formula, symmetry, system, method, remark, ΔEf [eV]
Mg2La3In4, C2/m, "neutral La vacancy (site 2 of 2), 36-atom cell, from the pure elements", r²SCAN, -, 2.61
FeMn2B2, "P4/mbm, #127", "neutral boron vacancy (VB), 40 atoms per supercell, pure elements as reference", GGA-PBEsol, -, 1.75
GaIn2Zr, "P4/mmm, #123", "neutral indium vacancy (VIn), 32 atoms per supercell, pure elements as reference", MACE-MPA-0 (machine-learned potential), -, 0.24
Ti3NbGe5Si3, P2, "neutral Si vacancy (next to 5 Ge, 1 Nb, 4 Si and 4 Ti), 36-atom cell, from the pure elements", WC, doubtful: it includes the strain energy of another functional's geometry, 2.27
La4CSe3, "P2/c, #13", "neutral lanthanum vacancy (VLa) (next to 2 C and 4 Se), 32 atoms per supercell, pure elements as reference", HSE, doubtful: it includes the strain energy of another functional's geometry, 3.04
Al7Ni2Co5, "P-1, #2", "neutral nickel vacancy (VNi), 28 atoms per supercell, pure elements as reference", r²SCAN+rVV10, doubtful: it includes the strain energy of another functional's geometry, 1.47
ordered Zr0.75Ti0.25As, "P3m1, #156", "neutral zirconium vacancy (VZr) (site 3 of 3), 32 atoms per supercell, pure elements as reference", PET-OMAD-S (machine-learned potential), -, 2.94
AlGaInP3, "Pm, #6", "neutral indium vacancy (VIn) (site 1 of 2), 24 atoms per supercell, pure elements as reference", GGA-PBEsol, -, 3.88